We ran r2SCAN+rVV10 on a single Os atom adsorbed on Rh(100) and found that its closest Rh separation at the energetically most favourable adsorption site is 2.41 Å, its height above the topmost atom of the clean surface at the most stable adsorption site is 1.51 Å, its Bader partial charge at the energetically preferred site is 0.10 e and its Hirshfeld spin moment (absolute value) of the adsorbed atom at its global-minimum adsorption site is 1.25 μ_B.